Computed values

formula & space group & case & method & remark & result \\
\hline
H-covered Si(110) & - & reaction GeCl2(g) + H* → GeHCl2* (insertion in a surface bond) at a surface Si atom, 1.25 nm² cell & ωB97M-V//r²SCAN+rVV10 with a CCSD(T) cluster correction & not checked against measurements & activation energy with respect to the adsorbed reactant 1.37 eV; ΔE‡ measured from the infinitely separated reactants 0.92 eV; activation energy of the reverse reaction 1.82 eV; overall reaction barrier, maximum energy rise from any state to a subsequent state 1.37 eV \\
NiCl2(10-14) with one added NiCl2 unit & - & added Ni atom (originally bonded to 4 Cl) carrying 1 CO, 1.44 nm² cell & r²SCAN+rVV10 & another spin state is close in energy & net Bader charge on the Ni atom 1.07 e; Q$_{Bader}$(ligands, total) 0.01 e; displacement of the Ni atom toward the vacuum 0.65 Å; length of the shortest bond between Ni and a surface atom 2.17 Å; N$_{b}$(Ni–surface), remaining 3 \\
MgO & Fm-3m & Na migration by the vacancy mechanism, path: the lowest for long-range travel, on Mg's site, paired with a vacancy of Mg, charge -3 & GGA-PBEsol & the pair may not be bound; a rival form or path lies close; not checked against measurements & lowest eigenvalue of the saddle-point elastic dipole tensor relative to the orientation-averaged ground state (positive for lattice expansion) -1.8 eV; ΔP$_{2}$ (ΔP$_{1}$ ≤ ΔP$_{2}$ ≤ ΔP$_{3}$), principal values of the saddle-point elastic dipole minus the orientation-averaged ground-state dipole, positive = expansive -1.7 eV; highest principal value of the activation elastic dipole tensor (saddle point minus orientation-averaged ground state, positive for expansion) 15.0 eV \\
Cd_B in free-standing monolayer h-BN & - & - & dielectric-dependent range-separated hybrid r²SCAN & - & equilibrium charge state at midgap -1 e; highest thermodynamically stable charge state 1 e; stable charge state, min. -1 e \\
3C-silicon carbide & - & Cu substituting for C & r²SCAN with HSE06 band edges & an unsure finite-size correction; this method missed its lab check on levels & zero-phonon energy for electron capture at a centre of charge +3 1.20 eV; Franck–Condon shift for electron capture at charge +3 0.74 eV; average phonon energy for electron capture in charge state +3 28 meV; classical activation energy for non-radiative electron capture by a centre of charge +3 0.07 eV \\
bare Mo(110) surface & - & hexamethyldisilazane adsorbed, 1.12 nm² of surface per supercell & optB88-vdW//r²SCAN+rVV10 & not checked against measurements & ΔE$_{ads}$ for the molecularly adsorbed state (negative = stable) -0.92 eV \\
N_S–V_S complex with both defects in the same S plane of free-standing monolayer 2H-WS$_{2}$ & - & - & HSE & a lower bound, as the guest's own compounds aren't counted; not checked against measurements & formation energy at q = 0 under tungsten-rich conditions with N$_{2}$ gas as the nitrogen source 2.33 eV; formation energy at q = 0 under sulfur-rich conditions with N$_{2}$ gas as the nitrogen source 5.07 eV \\
a-InGaZnO$_{4}$ obtained at a quenching rate of 270 K ps⁻¹ & - & In atom (bonded to 6 O; 3.89 Å from the defect) at an O vacancy (charge 0; the missing O was bonded to 2 In and 1 Ga; nearest metals In at 1.7 Å, In at 2.1 Å, Ga at 2.4 Å, Ga at 3.1 Å and Ga at 3.4 Å) & r²SCAN & not checked against measurements; a learned potential made the glass; the structure isn't a minimum in HSE06; with the core hole its sign may differ & initial-state In 1s core-level binding energy shift relative to the In average in the defect-free film -0.13 eV; initial-state In 1s core-level binding energy shift relative to the same atom in the defect-free structure 0.10 eV \\
surface-hydroxylated m-HfO$_{2}$($\bar{1}$11) (2.3 OH_t and 2.3 OH_br per nm²) & - & surface Hf atom (bonded to 6 O and H; 1.6 Å below the adsorbate-free surface's top heavy atom) beside the adsorbed product of the step O-Hf(NMe2)3* → O-HfH(NMe2)2* + MeN=CH2 (earlier: Hf(NMe2)4 binds at O-H and loses NMe2 as HNMe2), 0.76 nm⁻² coverage & r²SCAN ΔSCF on r²SCAN+rVV10 geometries & its lab check passed, but had no case like this; the product may have lower forms; less sure for a transition metal in a compound & Hf 4f7/2 binding energy shift relative to the substrate peak 0.00 eV; Hf 4f7/2 initial-state shift vs. the substrate line -0.03 eV; final-state term of ΔE$_{B}$(Hf 4f7/2) relative to the substrate peak 0.03 eV \\
Cu$_{4}$Pd & P4$_{2}$/m & geometry optimized at the r²SCAN level & GGA-PBEsol & - & G/A (ballistic) across (001) 0.824 ×10¹⁵ S/m²; G/A (ballistic) across (100) 0.731 ×10¹⁵ S/m²; G/A (ballistic) across (110) 0.736 ×10¹⁵ S/m²; G/A (ballistic) across (101) 0.755 ×10¹⁵ S/m²; G/A (ballistic) across (111) 0.735 ×10¹⁵ S/m² \\
amorphous In-Ga oxide (In:Ga = 1:2) & - & O atom (bonded to 2 In and 1 Ga; 3.54 Å from the defect) at interstitial H (charge -1; as a hydroxyl; nearest metals In at 2.4 Å, In at 2.7 Å, In at 2.7 Å, In at 2.8 Å and In at 3.0 Å) & HSE06 on r²SCAN geometries & such values missed their lab check; a learned potential made the glass; it may ionize in a larger cell; metals trap two of the electrons, and in HSE06 such forms are almost never as stable as charge +1; includes a lasting rearrangement of the glass & ¹⁷O C_Q -5.63 MHz \\
Cu (copper) & Fm$\bar{3}$m & under uniaxial tension along [210], all other stress components relaxed & r²SCAN & - & stiffness of the softest long-wavelength acoustic mode at a tensile strain of 7.5% 3.8 GPa \\
amorphous In-Ga-Zn-O (In:Ga:Zn = 1:3:6) & - & O atom (bonded to 1 Ga and 2 Zn at 1.83 to 1.92 Å), sample 1, generated by quenching, no defect introduced & r²SCAN & such values missed their lab check; a learned potential made the glass & ¹⁷O C_Q 4.42 MHz; quadrupolar asymmetry parameter η$_{Q}$ 0.32 \\
Y$_{3}$Al$_{5}$O$_{12}$ garnet & - & W interstitial, growth conditions chosen to minimise the dopant's formation energy, W chemical potential 0 eV referenced to the element & r²SCAN with HSE06 band edges & a lower state may be missing; an unsure finite-size correction; not checked against measurements & formation energy E$_{f}$ of the defect with charge +6 for a Fermi level at the top of the valence band -9.37 eV; formation energy E$_{f}$ of the defect with charge +5 for a Fermi level at the top of the valence band -7.98 eV; formation energy E$_{f}$ of the defect with charge +4 for a Fermi level at the top of the valence band -6.00 eV; formation energy E$_{f}$ of the defect with charge +3 for a Fermi level at the top of the valence band -2.75 eV; defect formation energy at mid-gap 6.50 eV \\
β-gallia & - & C substituting for O, O site with 3 Ga ligands, mean bond length 1.91 Å, net spin moment 0 μB when the charge is +2 and 1 μB when it is +1, metastable geometry at charge +1 & r²SCAN & one charge is never the lowest (negative U); the host also self-traps holes; such energies were too low in their lab check & vertical emission energy for recombination of a valence band hole with the defect in charge state +1 0.54 eV \\
gaseous gallium triiodide (GaI3) & - & Ga atom (bonded to 3 I), in the isolated-molecule limit & r²SCAN ΔSCF on r²SCAN+rVV10 geometries & its lab check passed, but lacked some of these elements & ΔE$_{B}$(Ga 2p3/2) with Ga bonded to 3 C in gas-phase GaMe3 as zero 2.01 eV; initial-state part of the Ga 2p3/2 shift (relative to Ga bonded to 3 C in gaseous GaMe3) 2.67 eV; final-state (screening) part of the Ga 2p3/2 shift (relative to Ga bonded to 3 C in gaseous GaMe3) -0.66 eV \\
amorphous In-Ga-Zn-O (In:Ga:Zn = 3:1:2) & - & Ga atom (bonded to 5 O at 1.88 to 2.09 Å), sample 1, generated by quenching, no defect introduced & r²SCAN & such values missed their lab check; a learned potential made the glass & ⁷¹Ga quadrupolar coupling constant C_Q -18.5 MHz; quadrupolar asymmetry parameter η$_{Q}$ 0.18 \\
amorphous SiO$_{2}$ with a surface OH concentration of 4.1 × 10¹⁴ cm⁻² & - & etch step (*O)Si(OH)3 + H2O(g) → *OH + Si(OH)4(g) (H2O breaking the last Si-O back bond; once the site has reacted with 2 H2O), Si center with Si-O distances of 1.61, 1.61, 1.63 and 1.65 Å before reaction, 1.63 Å bond cleaved, 1.45 nm² simulation cell & HSE06-D3(BJ)//r²SCAN+rVV10 with a CCSD(T) cluster correction & not checked against measurements; one patch of a glass that a learned potential made; one site of one small amorphous model; the surface is metastable, as it has a lower form & pre-reaction adsorption energy (negative = favorable) -0.65 eV; ΣE(isolated products) − ΣE(isolated reactants) 1.00 eV; final-state energy relative to the separated reactants (products still adsorbed) -0.38 eV \\
5-layer stack of WSe2 in AbA BcB CbC BaB AcA stacking & - & site order: bottom to top, uppercase = anion & rev-vdW-DF2 with spin-orbit coupling & not checked against measurements & change in average atomic-site electrostatic potential from layer 1 to layer 2 (numbered from the bottom up) -41.6 mV; change in average atomic-site electrostatic potential from layer 2 to layer 3 (numbered from the bottom up) -1.8 mV; change in average atomic-site electrostatic potential from layer 3 to layer 4 (numbered from the bottom up) -51.8 mV; change in average atomic-site electrostatic potential from layer 4 to layer 5 (numbered from the bottom up) -61.3 mV \\
the aqueous conversion of [MoO2(H2PO4)(OH)(H2O)2] (distorted octahedral, singlet, ligand bound by 1 phosphoryl O, protonated at phosphoryl O ×2) to [MoO2(H2PO4)(OH)(H2O)] (trigonal bipyramidal, singlet, ligand bound by 1 phosphoryl O, protonated at phosphoryl O ×2) & - & balanced by liquid water; ligand, in any protonation state: phosphate & r²SCAN-D4/SMD//B3LYP-D4 with no outer waters & not checked against measurements & Gibbs energy change under standard-state conditions at 25 °C 4.3 kJ mol⁻¹ \\
amorphous In$_{2}$O$_{3}$ (a-In$_{2}$O$_{3}$) & - & In atom (neighbours O at 2.08, 2.11, 2.14, 2.16 and 2.24 Å; nearest metal In at 3.27 Å; 2.74 Å from the defect) at interstitial H (charge +1; as a hydroxyl; nearest metals In at 2.7 Å, In at 2.7 Å, In at 2.7 Å, In at 2.8 Å and In at 2.9 Å) & HSE06 on r²SCAN geometries & such values missed their lab check, which had only other elements; a learned potential made the glass & ¹¹⁵In NMR quadrupolar coupling parameter C_Q 84 MHz; quadrupolar asymmetry parameter η$_{Q}$ 0.63 \\
amorphous In-Ga-Zn-O (In:Ga:Zn = 2:1:1) & - & Zn atom (bonded to 5 O; to 4 O without the defect; 3.45 Å from the defect) at interstitial H (charge -1; as a hydroxyl; nearest metals In at 2.7 Å, In at 2.8 Å, In at 2.9 Å, Ga at 2.9 Å and Ga at 2.9 Å) & r²SCAN & such values missed their lab check; a learned potential made the glass; metals trap two of the electrons, and in HSE06 such forms are almost never as stable as charge +1; includes a lasting rearrangement of the glass & C_Q(⁶⁷Zn) -21.8 MHz; quadrupolar asymmetry parameter η$_{Q}$ 0.75 \\
Al(EtCp)Cl adsorbed on Al/Ni-terminated NiAl(110) & - & - & r²SCAN+rVV10//rev-vdW-DF2 & the same calculation in rev-vdW-DF2 missed its lab check & formation energy relative to Al(s), CH$_{4}$(g), HCl(g) and H$_{2}$(g) 4.93 eV \\
gaseous NiCl2(SMe2) & - & name: dichloro(dimethyl sulfide)nickel & ωB97M-V without VV10//ωB97X-D3(BJ) & not checked against measurements & α$_{iso}$ (static, electronic) 15.2 Å3 \\
amorphous In-Ga-Zn-O (In:Ga:Zn = 5:1:3) & - & In atom (with a share of the trapped electrons; neighbours O at 2.07, 2.17, 2.21 and 2.23 Å; nearest metal Zn at 3.04 Å; 1.83 Å from the defect) at an O vacancy holding one H (charge -1; as H on metal; the missing O was bonded to 1 Ga and 2 Zn; nearest metals In at 1.6 Å, In at 1.8 Å, Zn at 1.9 Å, Zn at 3.5 Å and In at 3.6 Å) & LAK ΔSCF on r²SCAN geometries & not checked against measurements; a learned potential made the glass; it may ionize in a larger cell; metals trap two of the electrons, and in HSE06 such forms are almost never as stable as charge +1; without the cell's charged background, about 0.2 eV higher per unit of positive charge & E$_{B}$(In 3d) − ⟨E$_{B}$(In 3d, defect-free film)⟩ -0.61 eV \\
gas-phase dissociative ionization e⁻ + ZrCp(NMe2)3 → ZrCp(NMe2)2⁺ + NMe2 + 2 e⁻ & - & - & B2GP-PLYP-D3(BJ)//ωB97X-D3(BJ) & not checked against measurements & thermochemical threshold E$_{th}$(0 K) 8.81 eV \\
wurtzite beryllia & P6$_{3}$mc & P substituting for Be, +3 charge state, 1 × 10²⁰ defects per cm³, excluding scattering by free carriers, isotropic average & PBEsol (partly with r²SCAN force constants) + T-matrix and Boltzmann transport & the same calculation in r2SCAN missed its lab check on dopants that give free carriers; the defect's scattering is probably a little low; from a small supercell, whose images affect the defect strongly; the force constants are rough & suppression of the phonon thermal conductivity at 300 K 59 %; added lattice thermal resistivity Δ(1/κ$_{L}$) at 300 K 3.9 m K/kW \\
conversion of surface-bound cyclo[CCH$_{2}$CH$_{2}$CHCHCH$_{2}$CHCH] to cyclo[CCCH$_{2}$CH$_{2}$CHCHCH$_{2}$CH] by O adatoms, with OH* as co-product, on Rh(211) & - & - & optB88-vdW//rev-vdW-DF2 & not checked against measurements & reaction energy E$_{rxn}$, non-interacting separate adsorbates -0.24 eV \\
the aqueous conversion of [Cu(C2H4N4)(OH)(H2O)3]⁺ (square pyramidal, doublet, ligand bound by 1 ring N, protonated at ring N) to [Cu(C2H3N4)(H2O)4]⁺ (square pyramidal, doublet, ligand bound by 1 ring N) & - & balanced by liquid water; ligand, in any protonation state: 3-amino-1,2,4-triazole & ωB97M-V/SMD//B3LYP-D4 with no outer waters & not checked against measurements & Gibbs energy change under standard-state conditions at 25 °C 7.6 kJ mol⁻¹ \\
the gas-phase dissociation CH2F2 → CHF2 + H & - & - & B2GP-PLYP-D3(BJ)//ωB97X-D3(BJ) & not checked against measurements & bond strength (BDE, 0 K) 4.21 eV \\
single gas-phase pair of neutral V and Pt atoms & - & pair energy minus the sum of the isolated-atom energies, lowest state found & scalar-relativistic MP2 & not checked against measurements & interaction energy at a separation of 0.8 Å 400.9 eV; interaction energy at a separation of 0.9 Å 234.8 eV \\
gaseous RuH2Cl & - & name: chlorodihydridoruthenium & PBE0-D3(BJ)//ωB97X-D3(BJ) & not checked against measurements; a species has a lower, rearranged form; a ground state's spin is unsure & AIE (cation rearranges) 8.14 eV \\